DFT results

Crystal; Space group; System; Method; Remark; Result
ScZr2InN; P4/mmm; neutral Sc vacancy, periodic cell with 30 atoms; DFT-r2SCAN; -; DOS within ~0.4 eV of EF 0.577 states/eV per atom
A15 Nb3In; -; -; WC; -; DOS within ~0.4 eV of EF 1.360 states/eV per atom
MgCu2SnTe4; P-42m; -; DFT-r2SCAN; doubtful: the average over energy may be far from the value at the Fermi level itself, and can even change the other way; DOS within ~0.4 eV of EF 0.188 states/eV per atom
Ta3VMn2Os2; I4mm; -; DFT-r2SCAN; -; "DOS within ~0.4 eV of EF 0.820 states/eV per atom; energy relative to the composition-weighted average of Ta2MnOs and V2MnOs in their P4/mmm forms 25.91 meV/atom"
Sc6Te3SeS2; C2/m; Cl substitutional on S, Cl doping level: 16.7%; vdW-DF3-opt2; -; DOS within ~0.4 eV of EF 0.479 states/eV per atom
Ni2Al9; P21/c; neutral Al vacancy (site 5 of 5), periodic cell with 44 atoms; DFT (LDA); -; DOS within ~0.4 eV of EF 0.315 states/eV per atom
rhombohedral Bi; R-3m; Rh at a substitutional site, 1 out of 32; DFT-r2SCAN; doubtful; DOS within ~0.4 eV of EF 0.251 states/eV per atom
Al2Mo5; R-3m; -; r2SCAN+D3(BJ); -; DOS within ~0.4 eV of EF 0.768 states/eV per atom
PtTiNb2S8; P3m1; neutral interstitial O atom, periodic cell with 36 atoms; DFT-PBEsol; -; DOS within ~0.4 eV of EF 0.355 states/eV per atom
TaWMoP3; Pmm2; neutral W vacancy (site 1 of 2), periodic cell with 48 atoms; DFT-PBEsol; -; DOS within ~0.4 eV of EF 0.345 states/eV per atom
NbPt12Al3; P4/mmm; -; r2SCAN+SOC; -; DOS within ~0.4 eV of EF 0.439 states/eV per atom
La8GeSe4S3; R-3m; neutral Se vacancy (site 1 of 2), periodic cell with 32 atoms; vdW-DF3-opt2; -; DOS within ~0.4 eV of EF 0.551 states/eV per atom
Ti4Ir7Ge6; Im-3m; -; MS-B86bl; doubtful: the average over energy may be far from the value at the Fermi level itself, and can even change the other way; DOS within ~0.4 eV of EF 0.704 states/eV per atom
BaTi4S8; R-3m; neutral Ti vacancy (site 1 of 2), periodic cell with 26 atoms; HSE03; -; DOS within ~0.4 eV of EF 0.356 states/eV per atom
CaPt7Sb2P2; I4/mmm; neutral P vacancy, periodic cell with 24 atoms; DFT-r2SCAN; doubtful: the average over energy may be far from the value at the Fermi level itself, and can even change the other way; DOS within ~0.4 eV of EF 0.328 states/eV per atom
Ti2PSb; P63/mmc; -; DFT-PBEsol; -; DOS within ~0.4 eV of EF 0.454 states/eV per atom